According to HSE06, α-Li3N has a calculated least direct gap of 2.27 eV, a density of 1.35 g/cm³ and an energy above competing phases of -265 meV/atom. As measured, it has a density of 1.27 g/cm³ (hexagonal, 298 K). According to HSE06+D3, cubic Tl2GeBr6 (Fm-3m, No. 225) has a calculated least direct gap of 1.57 eV, a density of 5.97 g/cm³ and an energy above competing phases of 17 meV/atom. According to r2SCANh, CsLuO2 (I-42d) has a calculated least direct gap of 4.39 eV, a density of 6.25 g/cm³ and an energy above competing phases of 23 meV/atom. As measured, CsLuO2 (phase not stated) has a density of 7.8 g/cm³. At the HSEsol level, monoclinic Ga2Te3 (gallium telluride) (Cc, No. 9) shows a calculated least direct gap of 1.49 eV, a density of 5.66 g/cm³ and an energy above competing phases of -2 meV/atom. As measured, Ga2Te3 (cubic, F-43m) has a density of 5.57 g/cm³ (298 K).